hybrid DFT (HSE06) run on vacant O site in amorphous In–Ga–Zn oxide (In:Ga:Zn = 10:1:1), sample #4, 177 atoms (remark: a learned potential made the glass; not checked against measurements; a lower path may be missing) finished: activation energy for long-range migration out of the deepest trap site, charge +2 = 1.22 eV
DFT (r2SCAN) run on an O vacancy in amorphous Ga-Zn oxide (Ga:Zn = 1:2), 156-atom sample no. 7 (remark: a learned potential made the glass; not checked against measurements; corrected for the glass's own relaxation) finished: activation energy for long-range migration out of the deepest trap site, charge +2 = 1.45 eV
hybrid DFT (HSE06) run on interstitial H in amorphous InGaZnO4, 168-atom sample no. 5 (remark: a learned potential made the glass; the activation energy is too high, to judge by measurements) finished: activation energy for long-range migration out of the deepest trap site, charge +1 = 1.32 eV
HISS run on interstitial H in amorphous In-Zn oxide (In:Zn = 5:1), 174-atom sample no. 5 (remark: a learned potential made the glass; the activation energy is too high, to judge by measurements) finished: activation energy for long-range migration out of the deepest trap site, charge +1 = 1.44 eV
HSE06 (relaxed in HSE06) run on an O vacancy in amorphous Ga-Zn oxide (Ga:Zn = 2:1), mean over samples (remark: a learned potential made the glass; not checked against measurements) finished: activation energy for long-range migration out of the deepest trap site, charge +2 = 1.62 eV
HISS run on interstitial H in amorphous Ga-Zn oxide (Ga:Zn = 1:5), 150-atom sample no. 2 (remark: a learned potential made the glass; the activation energy is too high, to judge by measurements) finished: activation energy for long-range migration out of the deepest trap site, charge +1 = 1.46 eV
DFT (r2SCAN) run on interstitial hydrogen in amorphous indium gallium zinc oxide (In:Ga:Zn = 1:3:6), sample #5, 154 atoms (remark: a learned potential made the glass; the activation energy is too high, to judge by measurements) finished: activation energy for long-range migration out of the deepest trap site, charge +1 = 1.22 eV
HSE06 (relaxed in HSE06) run on oxygen vacancy (V_O) in a-In2O3, sample #7, 180 atoms (remark: a learned potential made the glass; not checked against measurements; corrected for the glass's own relaxation) finished: activation energy for long-range migration out of the deepest trap site, charge +2 = 1.53 eV